First-principles data

Compound & Case & Functional & Remark & Thermochemical reaction threshold ΔE(0 K) [eV] \\
\hline
gas-phase ion-pair formation e⁻ + CrCpF → CrF⁺ + Cp⁻ + e⁻ & - & ωB97M-V//ωB97X-D3(BJ) & not checked against measurements & 9.41 \\
gas-phase dissociative electron attachment e⁻ + P(NEt2)2(OH) → P(NEt2)2⁻ + OH & - & B2GP-PLYP-D3(BJ)//ωB97X-D3(BJ) & not checked against measurements & 3.56 \\
gas-phase dissociative ionization e⁻ + MnCp(CO)2(OH2) → MnCp(CO)(OH2)⁺ + CO + 2 e⁻ & - & B2GP-PLYP-D3(BJ)//ωB97X-D3(BJ) & not checked against measurements & 7.77 \\
gas-phase dissociative electron attachment e⁻ + BMe2(CH2Ph) → BMe(CH2Ph) + CH3⁻ & - & r2SCAN-D4//ωB97X-D3(BJ) & not checked against measurements & 4.22 \\
the gas-phase dissociative ionization e⁻ + Nb(O)H(OiPr)2 → NbH(OiPr)2 + O⁺ + 2 e⁻ & - & ωB97M-V//ωB97X-D3(BJ) & not checked against measurements & 21.30 \\
gas-phase dissociative ionization e⁻ + Cu(acac)(NMe3) → Cu(NMe3) + acac⁺ (rearranged) + 2 e⁻ & acac: acetylacetonato & r2SCAN-D4//ωB97X-D3(BJ) & not checked against measurements & 12.51 \\
the gas-phase dissociative electron attachment e⁻ + MnCp(CO)(PF3) → MnCp(PF3)⁻ + CO & - & ωB97M-V//ωB97X-D3(BJ) & not checked against measurements; a ground state's spin is unsure; spin-contaminated & 0.18 \\
gas-phase ion-pair formation e⁻ + MgCl(NEtMe) → Mg(NEtMe)⁺ (rearranged) + Cl⁻ + e⁻ & - & B2GP-PLYP-D3(BJ)//ωB97X-D3(BJ) & not checked against measurements & 7.95 \\